Calculated properties

formula, functional, remark, log10 of the upper-bound first-order rate constant (s⁻¹) at 300 °C under 100 Pa of N2
gas-phase reaction WBr3 → WBr2 + Br, a collision-limit estimate on ωB97M-V//PBE0-D3(BJ) with Lindemann falloff, not checked against measurements; a ground state's spin is unsure, -18.6